Simulation summary

Compound	System	Theory	Remark	Mean energy of the second-lowest majority-spin Ta d level in the conduction band (above the valence band edge) [eV]	Bottom of the second-lowest majority-spin Ta d level in the conduction band (above the valence band edge) [eV]	Top of the second-lowest majority-spin Ta d level in the conduction band (above the valence band edge) [eV]	Filling of the second-lowest majority-spin Ta d level in the conduction band [%]	Share on Ta of the second-lowest majority-spin Ta d level in the conduction band [%]
tantalum-doped β-Ga2O3 (C2/m) at a doping level of 9.5×10²⁰ cm⁻³ (2.5% of the gallium sites)	dopants: neutral and periodic, site neighbors: 6 O, lattice: undoped r2SCAN, SOC: off	DFT-r2SCAN	not checked against measurements	4.68	4.56	4.93	0.0	69